First-principles data

Within PBE, rock-salt carborundum (space group Fm-3m) is found to have a DOS within ~0.2 eV of EF of 0.150 states/eV per atom, a total energy per atom referenced to the zinc-blende (B3) structure of 742.8 meV/atom and a mean carrier speed at the Fermi energy of 5.212 10⁵ m/s.
Ca2TiTaO6 (space group I4/m) was studied in PBEsol, where its DOS within ~0.2 eV of EF equals 0.242 states/eV per atom.
Within MS2, Si4C3Ge (space group Pmm2) (at 4 GPa) is found to have a DOS within ~0.2 eV of EF of 0.111 states/eV per atom.
SnSb2Se2Te2 (space group R-3m) (+0.8% biaxial strain in the (0001) plane) was studied in LDA, where its DOS within ~0.2 eV of EF equals 0.289 states/eV per atom, its E(ε) − E(0) equals 0.792 meV/atom and its ⟨σ∥⟩ (tension positive) equals 0.501 GPa.
RuRh (space group R-3m) was studied in SCAN, where its DOS within ~0.2 eV of EF equals 0.993 states/eV per atom and its mean carrier speed at the Fermi energy equals 5.827 10⁵ m/s.
Within r2SCAN, delta-NiIn is found to have a DOS within ~0.2 eV of EF of 0.430 states/eV per atom and a mean carrier speed at the Fermi energy of 7.623 10⁵ m/s.
NaTl-type lithium aluminide (ε_biax = +1.5% in the (001) plane, all other strains zero) was studied in PBEsol, where its DOS within ~0.2 eV of EF equals 0.186 states/eV per atom, its mean carrier speed at the Fermi energy equals 5.488 10⁵ m/s, its E(ε) − E(0) equals 2.030 meV/atom and its ⟨σ∥⟩ (tension positive) equals 1.540 GPa.
La6ZnSnC2 (space group P4/mmm) (using the La6ZnGeC2 cell parameters) was studied in PBE+D3, where its DOS within ~0.2 eV of EF equals 0.860 states/eV per atom.
Within optB88-vdW, AuCuSn8 (space group C222) (remark: doubtful) is found to have a DOS within ~0.2 eV of EF of 0.494 states/eV per atom.
Within PBE, AgAl (space group R-3m) ([0001] axis strained uniaxially by +1.6%) is found to have a DOS within ~0.2 eV of EF of 0.332 states/eV per atom, a mean carrier speed at the Fermi energy of 10.21 10⁵ m/s, an E(ε) − E(0) of 1.995 meV/atom and a uniaxial stress σ (positive in tension) of 2.177 GPa.
Within PW91, ordered Hf0.25Zr0.25Ti0.5N (space group Cmmm) (ε_biax = +4.5% in the (001) plane, all other strains zero) is found to have a DOS within ~0.2 eV of EF of 0.509 states/eV per atom, an E(ε) − E(0) of 76.44 meV/atom and a ⟨σ∥⟩ (tension positive) of 22.75 GPa.
CoPt2NiSi4 (space group Pm) (on the lattice of CoPt2NiGe4) was studied in LDA, where its DOS within ~0.2 eV of EF equals 0.370 states/eV per atom.
PtPd3Ni2Si3 (space group Amm2) ([100] axis strained uniaxially by +3%) was studied in MS2, where its DOS within ~0.2 eV of EF equals 0.221 states/eV per atom.
Within PBEsol, Hf2N (space group P42/mnm) (-1% biaxial strain in the (001) plane) is found to have a DOS within ~0.2 eV of EF of 0.416 states/eV per atom, an E(ε) − E(0) of 4.336 meV/atom and a ⟨σ∥⟩ (tension positive) of -4.642 GPa.
Within PBEsol, a sheet of GeBiInTe4 is found to have a DOS within ~0.2 eV of EF of 0.330 states/eV per atom.
full-Heusler LiPd2Ge was studied in PBE, where its DOS within ~0.2 eV of EF equals 0.457 states/eV per atom and its mean carrier speed at the Fermi energy equals 7.048 10⁵ m/s.
Within revTPSS, HfZr2MoC2N2 (space group Cm) ((001) plane strained biaxially by +0.75%) is found to have a DOS within ~0.2 eV of EF of 0.496 states/eV per atom.
CaSi (space group F-43m) was studied in PBE, where its DOS within ~0.2 eV of EF equals 3.313 states/eV per atom, its mean carrier speed at the Fermi energy equals 1.231 10⁵ m/s and its ΔE relative to Cmcm equals 1334 meV/atom.
NbTaSi (space group Ima2) (on the lattice of HfTaSi) was studied in r2SCAN, where its DOS within ~0.2 eV of EF equals 0.583 states/eV per atom.
Within LAK, TaNb3C2N2 (space group Pmm2) is found to have a DOS within ~0.2 eV of EF of 0.538 states/eV per atom.
TaNbCSi (space group R3m) was studied in LDA, where its DOS within ~0.2 eV of EF equals 0.656 states/eV per atom and its mean carrier speed at the Fermi energy equals 4.988 10⁵ m/s.
CeS (space group Fm-3m) was studied in PBEsol (remark: doubtful), where its DOS within ~0.2 eV of EF equals 2.122 states/eV per atom.
Within PBE, Zr2Cr2WRe (space group C2/m) (using the Zr2V2WRe cell parameters) is found to have a DOS within ~0.2 eV of EF of 0.616 states/eV per atom.
Within PBE, D022 VNi3 (space group I4/mmm) is found to have a DOS within ~0.2 eV of EF of 0.697 states/eV per atom, a mean carrier speed at the Fermi energy of 2.634 10⁵ m/s, a ħω_p (directional average) of 3.745 eV, an intraband plasma frequency ωp (E ∥ ab) of 3.807 eV, a bare c-axis plasma frequency ωp,c of 3.618 eV and a ρ0λ averaged over transport directions of 12.07 10⁻¹⁶ Ω m².
AuAgIn (space group R3m) was studied in PBE, where its DOS within ~0.2 eV of EF equals 0.345 states/eV per atom.
MnCoPdNi (space group Pmmm) ((001) plane strained biaxially by -0.5%) was studied in LDA, where its DOS within ~0.2 eV of EF equals 1.446 states/eV per atom, its spin polarization near EF equals 4.45 % and its largest local magnetic moment (spin contribution) equals 2.848 μB.
NbWS4 (space group Cm) (+2% biaxial strain in the (100) plane) was studied in SCAN, where its DOS within ~0.2 eV of EF equals 0.374 states/eV per atom.
Within PBE, hcp elemental gadolinium (space group P63/mmc) (remark: doubtful) is found to have a DOS within ~0.2 eV of EF of 1.833 states/eV per atom, a mean carrier speed at the Fermi energy of 1.883 10⁵ m/s and a spin polarization near EF of -36.02 %.
Pd3PtGe2Si2 (space group Pm) was studied in PBE, where its DOS within ~0.2 eV of EF equals 0.278 states/eV per atom.
Within PBE, ZrV (space group Cmmm) (remark: not the ground state) is found to have a DOS within ~0.2 eV of EF of 1.722 states/eV per atom, a mean carrier speed at the Fermi energy of 3.345 10⁵ m/s, a spin polarization near EF of -9.84 % and a largest local magnetic moment (spin contribution) of 0.808 μB.
Within rev-vdW-DF2, ZrMoSiGe (space group Pmmm) (at 12 GPa) is found to have a DOS within ~0.2 eV of EF of 0.534 states/eV per atom and a mean carrier speed at the Fermi energy of 5.620 10⁵ m/s.
NbW3CrN5 (space group P3m1) (ε_biax = -1.5% in the (0001) plane, all other strains zero) was studied in PBE, where its DOS within ~0.2 eV of EF equals 0.558 states/eV per atom, its spin polarization near EF equals 18.05 %, its E(ε) − E(0) equals 11.73 meV/atom and its ⟨σ∥⟩ (tension positive) equals -12.56 GPa.